{"compound": "ditantalum pentoxide", "space_group": "Pmmn", "method": "RPBE", "theoretical band gap [eV]": 2.37, "experiment": "Ta2O5 (phase not stated): band gap 4.2 eV (300 K)"}
{"compound": "FeB-type titanium monosilicide", "space_group": "Pnma", "system": "(010) surface, d_slab = 7.2 Å", "method": "DFT-r2SCAN", "electron work function [eV]": 3.96}
{"compound": "Al2PAs", "space_group": "Pm", "method": "DFT-PBEsol", "harmonic mean of the directional hole effective masses [m_e]": 0.286}
{"compound": "Zn3CdAs8", "space_group": "C222", "method": "DFT-PBEsol", "cell volume per atom [Å³/atom]": 21.7}
{"compound": "rocksalt zirconium(III) nitride", "system": "(001) surface, d_slab = 9.2 Å", "method": "DFT (LDA)", "electron work function [eV]": 2.35, "experiment": "ZrN (Fm-3m): work function 3.9 eV"}
{"compound": "In3SbBi2", "space_group": "Pmm2", "system": "In_{i} (q = 0), 24-site supercell", "method": "DFT-PBEsol", "maximum atomic displacement in the host lattice [Å]": 1.585}
{"compound": "TaMoSSe3", "space_group": "P3m1", "method": "r2SCAN+D3(BJ)", "cell parameter a [Å]": 3.346, "c-axis lattice parameter [Å]": 12.77}
{"compound": "rutile vanadium(IV) oxide", "space_group": "P4_2/mnm", "system": "(100) surface, d_slab = 9.1 Å", "method": "DFT-PBEsol", "γ_surf [J m-2]": 0.70}
{"compound": "CaMgC4", "space_group": "Cm", "method": "DFT-PBE", "remark": "without LO-TO splitting", "highest-frequency Γ mode without LO–TO splitting [cm⁻¹]": 1881}
{"compound": "MnP-type nickel monosilicide", "space_group": "Pnma", "system": "(100) surface, d_slab = 5.0 Å", "method": "DFT (LDA)", "density of states within about 0.2 eV of the Fermi energy [states/eV per atom]": 0.704}
{"compound": "Ga2PAs", "space_group": "P3m1", "system": "(11-20) surface, d_slab = 7.8 Å", "method": "DFT (LDA)", "remark": "doubtful: it includes the strain energy of another functional's geometry", "γ_surf [J m-2]": 0.80}
{"compound": "Li2TaNbO6", "space_group": "R3", "system": "neutral Li interstitial, 40-atom cell, from the pure elements", "method": "revPBE", "remark": "doubtful: it includes the strain energy of another functional's geometry", "formation energy E_f [eV]": -0.25}
{"compound": "AlIn3N4", "space_group": "P-43m", "method": "DFT-PBEsol", "mass density [g cm⁻³]": 6.322, "⟨dNN⟩ [Å]": 2.008, "cell parameter a [Å]": 4.824, "average distance between In and its 4 nearest neighbours [Å]": 2.150, "average distance between Al and its 4 nearest neighbours [Å]": 1.923}
{"compound": "Ga3Al3N5P", "space_group": "P3m1", "system": "Al_{i} (q = 0), 36-site supercell", "method": "DFT (LDA)", "density of states within about 0.4 eV of the Fermi energy [states/eV per atom]": 0.099}
{"compound": "MoSSe", "space_group": "Cm", "system": "sheet, 1 layer", "method": "HSE06@PBE", "theoretical lowest direct bandgap [eV]": 2.136}
{"compound": "Cs2CuNbSe4", "space_group": "Fddd", "system": "Zn substituting for Cu, 16.7% Zn", "method": "DFT-PBEsol", "cell parameter a [Å]": 5.808, "b-axis lattice constant [Å]": 14.33, "c-axis lattice parameter [Å]": 25.18, "average bond length at the dopant site (4 nearest neighbors) [Å]": 2.438, "ΔV/V (per-atom volumes) [%]": 0.720}
{"compound": "Rb3TaO8", "space_group": "I-42m", "system": "N_{O} (site 1 of 2), 1 out of 16", "method": "DFT-PBE", "net spin magnetization integrated over the cell [Bohr magnetons]": 1, "maximum atom-resolved spin moment [Bohr magnetons]": 0.745}
{"compound": "Ge3Si3N8", "space_group": "C2", "system": "Al_{Ge} (site 1 of 2), 1 out of 6", "method": "DFT-PBE", "cell parameter a [Å]": 9.412, "b-axis lattice constant [Å]": 6.696, "c-axis lattice parameter [Å]": 6.616, "average bond length at the dopant site (4 nearest neighbors) [Å]": 1.857, "ΔV/V (per-atom volumes) [%]": 0.148}
{"compound": "Ge2TeSe", "space_group": "Pmc2_1", "system": "sheet, 3L", "method": "rev-vdW-DF2", "remark": "doubtful", "energy of cleavage [J m-2]": 0.45}
{"compound": "GeSi2N4", "space_group": "P2_1/m", "system": "V_{N} (q = 0) (site 3 of 4), 28-atom simulation cell, with respect to the elemental phases", "method": "MACE-MPA-0 (machine-learned potential)", "formation energy E_f [eV]": 4.64}
{"compound": "Pb3Se2Te", "space_group": "Immm", "system": "V_{Te} (q = 0), 30-atom simulation cell, with respect to the elemental phases", "method": "WC", "remark": "doubtful: it includes the strain energy of another functional's geometry", "formation energy E_f [eV]": 1.88}
{"compound": "PdAg3", "space_group": "Pnnm", "method": "optB86b-vdW", "density of states within about 0.2 eV of the Fermi energy [states/eV per atom]": 0.352}
{"compound": "BaCu2Ga", "space_group": "R-3m", "system": "(11-20) surface, d_slab = 6.5 Å", "method": "DFT-PBE", "theoretical band gap [eV]": 0.00}
{"compound": "RuCoSi2", "space_group": "P4/mmm", "method": "DFT-PBEsol", "density of states within about 0.4 eV of the Fermi energy [states/eV per atom]": 0.495}